{"compound": "H₂O* → OH* + H* on Ru(0001) already carrying 7.9 × 10¹⁴ O adatoms/cm²", "system": "1.02 nm² cell", "method": "optB88-vdW//rev-vdW-DF2", "remark": "the same calculation in rev-vdW-DF2 missed its lab check on clean surfaces' barriers", "activation barrier from the adsorbed reactant [eV]": 1.16, "reverse activation barrier from the separately adsorbed products [eV]": 0.55, "energy of the transition state relative to the gas-phase reactant [eV]": 0.39, "energy of the transition state less that on the clean surface, both relative to the gas [eV]": 0.16}